First-principles data

r2SCAN gives P substituting for Se (next to 2 Hg and 2 Zn) in HgZn2SSe2 in Imm2 (1 in 10) a ΔE_sub of 1.64 eV.